compound & system & method & remark & result \\
\hline
low-density amorphous InGaZnO$_{4}$ (5.24 g/cm³) & O atom (bonded to 1 In, 1 Ga and 1 Zn; 2.98 Å from the defect) at an O vacancy holding one H (charge -1; as H on metal; the missing O was bonded to 1 In, 1 Ga and 1 Zn; nearest metals In at 1.5 Å, Ga at 1.7 Å, Zn at 1.9 Å, Zn at 3.4 Å and Zn at 3.4 Å) & r2SCAN & such values missed their lab check; a learned potential made the glass; metals trap two of the electrons, and in HSE06 such forms are almost never as stable as charge +1 & ¹⁷O quadrupolar coupling constant C_Q 5.30 MHz; electric-field-gradient (EFG) asymmetry η 0.08 \\
amorphous gallium zinc oxide with an atomic Ga:Zn ratio of 1:2 & O atom (bonded to 1 Ga and 3 Zn; 2.68 Å from the defect) at an O vacancy (charge 0; the missing O was bonded to 1 Ga and 2 Zn; nearest metals Zn at 1.4 Å, Ga at 1.5 Å, Zn at 2.2 Å, Ga at 3.2 Å and Ga at 3.5 Å) & HSE06 on r2SCAN geometries & such values missed their lab check; a learned potential made the glass & ¹⁷O quadrupolar coupling constant C_Q 2.49 MHz \\
amorphous multicomponent oxide with In, Ga and Zn cations in a mole ratio of 1:3:2 & O atom (bonded to 2 In, 1 Ga and 1 Zn; 3.24 Å from the defect) at an O vacancy holding one H (charge +1; as H on metal; the missing O was bonded to 2 In, 1 Ga and 1 Zn; nearest metals Ga at 1.7 Å, In at 2.1 Å, In at 2.6 Å, Zn at 2.6 Å and Ga at 3.7 Å) & HSE06 on r2SCAN geometries & such values missed their lab check; a learned potential made the glass & ¹⁷O quadrupolar coupling constant C_Q -3.02 MHz \\
amorphous In-Ga-Zn oxide (In:Ga:Zn = 1:1:2) & O atom (bonded to 1 In, 1 Ga and 2 Zn; to 2 In and 2 Zn without the defect; 3.16 Å from the defect) at an O vacancy holding one H (charge -1; as H on metal; the missing O was bonded to 1 In and 2 Zn; nearest metals Zn at 1.9 Å, Zn at 2.3 Å, Zn at 2.9 Å, In at 2.9 Å and Zn at 3.3 Å) & r2SCAN & such values missed their lab check; a learned potential made the glass; it may ionize in a larger cell; metals trap two of the electrons, and in HSE06 such forms are almost never as stable as charge +1; includes a lasting rearrangement of the glass & ¹⁷O quadrupolar coupling constant C_Q 2.98 MHz; electric-field-gradient (EFG) asymmetry η 0.36 \\
amorphous gallium zinc oxide with an atomic Ga:Zn ratio of 5:1 & O atom (bonded to 2 Ga and 2 Zn; to 2 Ga and 1 Zn without the defect; 3.70 Å from the defect) at an O vacancy holding one H (charge -1; as H on metal; the missing O was bonded to 2 Ga and 1 Zn; nearest metals Ga at 1.2 Å, Ga at 1.8 Å, Zn at 2.5 Å, Ga at 3.3 Å and Ga at 3.3 Å) & HSE06 on r2SCAN geometries & such values missed their lab check; a learned potential made the glass; metals trap two of the electrons, and in HSE06 such forms are almost never as stable as charge +1 & ¹⁷O quadrupolar coupling constant C_Q -2.46 MHz \\
amorphous In-Ga-Zn oxide (In:Ga:Zn = 3:1:2) & O atom (bonded to 3 In and 1 Zn at 2.00 to 2.24 Å), defect-free, quenched sample 1 & HSE06 on r2SCAN geometries & such values missed their lab check; a learned potential made the glass & ¹⁷O quadrupolar coupling constant C_Q 1.73 MHz \\
amorphous gallium zinc oxide with an atomic Ga:Zn ratio of 1:1 & O atom (bonded to 3 Ga; 2.84 Å from the defect) at an O vacancy holding two H (charge +2; as one H on metal and a hydroxyl; the missing O was bonded to 2 Ga and 1 Zn; nearest metals Ga at 1.7 Å, Ga at 2.1 Å, Zn at 2.2 Å, Zn at 3.3 Å and Zn at 3.5 Å) & HSE06 on r2SCAN geometries & such values missed their lab check; a learned potential made the glass & ¹⁷O quadrupolar coupling constant C_Q 6.05 MHz \\
amorphous multicomponent oxide with In, Ga and Zn cations in a mole ratio of 2:2:1 & O atom (bonded to 2 In and 1 Ga; 3.27 Å from the defect) at interstitial H (charge +1; as a hydroxyl; nearest metals In at 2.4 Å, In at 2.6 Å, Ga at 2.7 Å, In at 3.1 Å and In at 3.3 Å) & LAK on r2SCAN geometries & such values missed their lab check; a learned potential made the glass; includes a lasting rearrangement of the glass & ¹⁷O quadrupolar coupling constant C_Q 4.49 MHz \\